Calculated properties

Within r2SCAN ΔSCF, a Ga atom (neighbours O at 1.84, 1.85 and 1.95 Å; H at 1.57 Å; nearest metal Ga at 3.10 Å; 1.57 Å from the defect) at an O vacancy holding one H (charge +1; as H on metal; the missing O was bonded to 2 Ga and 1 Zn; nearest metals Ga at 1.9 Å, Zn at 2.7 Å, Ga at 3.1 Å, Zn at 3.2 Å and Ga at 3.3 Å) in low-density a-InGaZnO4 model with ρ = 5.24 g·cm⁻³ (remark: not checked against measurements; a learned potential made the glass; without the cell's charged background, about 0.2 eV higher per unit of positive charge) is found to have a XPS chemical shift ΔE_b of the Ga 2p level relative to its mean in the defect-free film of -0.32 eV.